Computed values

| crystal | space group | method | result | lab value |
|---|---|---|---|---|
| BeCdS2 | Pna2_1 | r²SCAN+rVV10 | density ρ 4.08 g cm⁻³; E_hull (compound itself excluded from the hull) 25 meV/atom; cohesive energy 3.83 eV/atom | - |
| 2H-tin disulfide | P-3m1 | r²SCAN+rVV10 | bulk modulus B0 36 GPa | bulk modulus 29 GPa (berndtite, single crystal, linear P-V fit to 5 GPa, static compression) |
| AgB12BiHf7 | P3m1 | r2SCAN meta-GGA | weighted surface energy γ̄ (Wulff shape) 0.85 J/m²; largest {hkl} Wulff area fraction 79 %; elongation of the Wulff polyhedron 1 | - |
| BiGaHf2O16Ti4 | P-1 | r²SCAN+rVV10 | mean atomic volume 10.7 Å^3/atom | - |